First-principles data

Q: What does r²SCAN+rVV10 give for a single Na adatom on monolayer MoSe2 (remark: may depend on the cell and k-mesh)?
A: The distance to the nearest Se atom (at its lowest site) is 2.84 Å, the height above the clean surface's outermost atom (at its lowest site) is 2.07 Å, the Bader charge (at its lowest site) is 0.89 e and the magnitude of its Hirshfeld spin moment (at its lowest site) is 0.02 μB.